Task: estimate the PBEsol result for K1 N2 V1 (Fd-3m, #227).
Answer: shear modulus (VRH average) 31.13 GPa, VRH Young's modulus 85.32 GPa, elastic tensor component C11 132.7 GPa, elastic tensor component C12 98.09 GPa and elastic tensor component C44 46.12 GPa

Q: What does MACE-MPA-0 (machine-learned potential) give for Sc2TiC3 (P-3m1)?
A: The volume per atom is 12 Å3/atom.

Q: What does PBEsol give for Cu1 O2 Zn1 (P3m1, #156) (+2% [1-100] uniaxial strain)?
A: The volume per atom is 12 Å3/atom.

Q: What does r2SCAN give for Cu2 In2 Mg1 S5 (P1, #1) (P1 ordering)?
A: The volume per atom is 22 Å3/atom.

Q: What does rev-vdW-DF2 give for S1 Sb8 Se5 Te6 (Cm, #8) (-1.5% [100] uniaxial strain)?
A: The strain-induced change in total energy is 0.693 meV atom⁻¹ and the tension-positive uniaxial stress is -0.485 GPa.

Q: What does r2SCAN give for beta-molybdenum monoboride (+0.5% (100) biaxial strain)?
A: The largest B–ligand distance in the first coordination shell is 1.854 Å and the lattice strain perpendicular to the (100) planes is -0.355 %.

Q: What does PBEsol+DMFT give for Cu3As2O8 (P-1) (-1.5% uniaxial strain along [100]) (remark: not the ground state)?
A: The max. long-lived d moment (PM state) is 0.896 μB and the max. d-shell μ_inst is 0.957 μB.

Q: What does PBEsol+DMFT give for LaMn2 (Fd-3m) (remark: not the ground state)?
A: The max. long-lived d moment (PM state) is 3.557 μB and the max. d-shell μ_inst is 3.706 μB.

Q: What does HSE06 give for Ba1 O4 Sr1 (C2/m, #12) (at 4 gigapascals)?
A: The power reflection coefficient at 589 nm is 9.255 %, the index of refraction at 589 nm is 1.875, the absorption index k at 589 nm is 0.000, the index of refraction at 193 nm is 2.077 and the absorption index k at 193 nm is 0.071.

Q: What does HSE06 give for Ge3 Ru2 (C2/c, #15)?
A: The calculated minimum direct band gap is 1.027 eV.
Experimentally, Ge3 Ru2 (high-temperature, P-4c2) has a band gap of 0.34 eV (thermal gap).

Q: What does r2SCAN give for Ni5 Pd1 Pt1 (Imm2, #44)?
A: The N(E) within ~0.2 eV of E_F is 1.139 states/eV per atom, the spin polarization near E_F is -74.73 % and the largest local magnetic moment (spin contribution) is 0.843 μB.

Q: What does PBEsol give for Hg2 Pb3 S4 Te1 (R3m, #160) (at 6 gigapascals)?
A: The volume per atom is 23 Å3/atom.

Q: What does PET-OMat-S (machine-learned potential) give for B2 Co1 Cr2 (Immm, #71)?
A: The incompressibility is 278 GPa.

Q: What does LDA give for Ag5 Au5 Pt2 (Pmmm, #47)?
A: The N(E) within ~0.4 eV of E_F is 0.393 states/eV per atom.

Task: estimate the MEAM (force field) result for Mn3 Ni5 (Cmmm, #65) (remark: doubtful: it relaxed to a cell whose proportions differ from the given one's by over 8%).
Answer: shear modulus (VRH average) 63.54 GPa, VRH Young's modulus 169.2 GPa, Voigt-Reuss-Hill Poisson ratio ν_VRH 0.331, longitudinal sound velocity v_l (polycrystalline) 5.516 km s⁻¹, transverse wave speed c_T in a polycrystalline solid 2.771 km s⁻¹ and Debye temperature from elastic constants 410.0 K

Q: What does LDA give for O1 Sc2 Sn1 (P63/mmc, #194)?
A: The volume per atom is 16 Å3/atom.